DFT results

Compound & Space group & System & Theory & Near-Fermi-level density of states (DOS, window half-width ≈ 0.4 eV) [states/eV per atom] \\
\hline
α-Ta5Si3 & I4/mcm & Nb substituting for Ta (4-fold site), 5% Nb & GGA-PBE & 0.365 \\
Nb$_{2}$WCrN$_{2}$ & P4mm & $\mathrm{V_{Nb}}^{×}$ center (site 2 of 2), 24-atom cell & r²SCAN & 0.390 \\